First-principles data

With rev-vdW-DF2, we obtain for the band of the torsion of OH bonded to Zr (one mode per cell) at the reacting site after the step Zr-O-H* + HfCl4 → Zr-O-HfCl3* + HCl (earlier: ZrCl4 binds at O-H and loses Cl as HCl, then H2O replaces the grafted group's Cl with OH, releasing HCl (three times)) on α-cristobalite SiO2(101) surface with 4.9 single silanol groups per nm² (1.6 nm² cell) (remark: not checked against measurements; the product may have lower forms; less sure, as it couples to atoms that were held) an out-of-plane IR intensity per cell of 4.8 km/mol.